Calculated properties

We ran r²SCAN+SOC on a neutral As interstitial in RbZn4As3 (P4/mmm) (32-atom cell, from the pure elements) (remark: doubtful: it includes the strain energy of another functional's geometry) and found that its E_form is 1.88 eV.
We ran PET-OMAD-S (machine-learned potential) on a neutral vacant W site in WMoC2 (Pmm2, No. 25) (32-atom supercell, referenced to the pure elements) and found that its E_form is 5.22 eV.
When a neutral Li interstitial defect in rock-salt PbSe (Fm-3m, No. 225) (supercell size: 32 atoms, chemical potential limit: Se-rich) is calculated with LDA (remark: doubtful: it includes the strain energy of another functional's geometry), the E_form is -1.27 eV.
When a neutral O interstitial defect in MgCdS2 (R-3m, No. 166) (28-atom supercell, referenced to the pure elements) is calculated with r2SCAN, the E_form is -0.79 eV.
We ran vdW-DF-C09 on a neutral Ir-on-Si antisite (next to 6 Ir and 3 Ti) in Ti3Ir3GeSi2 (P3) (27-atom cell, from the pure elements) (remark: doubtful: it includes the strain energy of another functional's geometry) and found that its E_form is 1.69 eV.
When a neutral N vacancy (site 4 of 4) in GeSi2N4 (P21/m) (28-atom cell, from the pure elements) is calculated with SCAN (remark: doubtful: it includes the strain energy of another functional's geometry), the E_form is 3.78 eV.
We ran PBE+D3(BJ) on a neutral vacant S site (site 1 of 3) in HfTaS3Se (P3m1, No. 156) (24-atom supercell, referenced to the pure elements) and found that its E_form is 3.91 eV.
When a neutral Ge vacancy (site 2 of 2) in 4H-Ge (P63/mmc) (32-atom cell, from the pure elements) is calculated with PBE, the E_form is 2.17 eV.
We ran r2SCAN on a neutral Ge vacancy (site 5 of 6) in SiGe (Cm) (36-atom cell, Si-rich) (remark: doubtful: it includes the strain energy of another functional's geometry) and found that its E_form is 3.74 eV.
When a neutral vacant Se site (site 1 of 4) in Nb3MoS4Se4 (Pm, No. 6) (24-atom supercell, referenced to the pure elements) is calculated with PET-OMat-S (machine-learned potential) (remark: doubtful: it includes the strain energy of another functional's geometry), the E_form is 2.64 eV.
When a neutral Sn antisite on the Si site in SnSi3C4 (P-43m, No. 215) (64-atom supercell, referenced to the pure elements) is calculated with r2SCAN, the E_form is 2.37 eV.
We ran LDA on a neutral vacant Si site (next to 4 Hf, 9 Si and 1 Ta) in Hf3TaSi8 (C222, No. 21) (24-atom supercell, referenced to the pure elements) (remark: doubtful: it includes the strain energy of another functional's geometry) and found that its E_form is 2.62 eV.
We ran PBE on a neutral vacant N site (next to 3 Mo and 3 Ti) in TiMo3N4 (P-6m2, No. 187) (32-atom supercell, referenced to the pure elements) and found that its E_form is 2.72 eV.
We ran PBEsol on a neutral O vacancy (next to 1 Al and 2 Ta) in AlTaO4 (Pbcn) (48-atom cell, from the pure elements) and found that its E_form is 6.58 eV.
When a neutral Se antisite on the Te site (site 3 of 3) in a sheet of BiSb3Se3Te3 (20-atom supercell, referenced to the pure elements) is calculated with PBEsol+D3(BJ), the E_form is -0.26 eV.
When a neutral N interstitial in YB6 (Pm-3m) (28-atom cell, Y-rich) is calculated with SevenNet-0 (machine-learned potential), the E_form is 0.06 eV.